Calculated properties

We ran r²SCAN on orthorhombic perovskite TbRhO3 and found that its elastic modulus c44 is 44.7 GPa, its elastic modulus c55 is 130 GPa and its elastic modulus c66 is 87.4 GPa.
We ran r²SCAN on Pb2OClF in Cmme and found that its ΔE(VB1–VB2) is 0.00 eV.
When trigonal ZrVAt6 in P-31m is calculated with r2SCAN+rVV10 shifted to the HSE06 gap, the refractive index in the long-wavelength limit is 2.54, the optical dielectric constant is 6.43, the RI at 589 nm is 3.71, the birefringence Δn at long wavelengths is 0.328, the Δn(589 nm) is 2.429 and the threshold energy for direct absorption of 1 per micrometer is 2.06 eV.
We ran r²SCAN on monoclinic Pt2As in C2/m and found that its N_5d(E_F) of Pt in states/(eV·Pt atom) is 0.38, its N_4s(E_F) of As in states/(eV·As atom) is 0.093 and its N_4p(E_F) of As in states/(eV·As atom) is 0.32.